Calculated properties

Within PBEsol0, the point defect Cd_Tl in BaTlAs [P3m1] (1 in every 9 substituted) is found to have a net spin moment of the cell of 1 μB and a largest spin moment on one atom of 0.121 μB.

The neutral point defect Va_W in TiWB2 [Amm2] (28-atom supercell) was studied in DFT-r2SCAN, where its mean outward shift of the defect site's first shell of neighbours equals 0.000 Å and its largest shift of a host atom equals 0.106 Å.

Within rev-vdW-DF2, a (11-20)-oriented surface of Hf4C2AsTe [P-6m2] (8.6 Å slab) is found to have a density of states within about 0.2 eV of the Fermi level of 0.451 states/eV per atom.

Within HSE12s, the (100) surface of Sr2ZnWO6 [I4/m] (8.3 Å film) is found to have an electron affinity of 2.7 eV.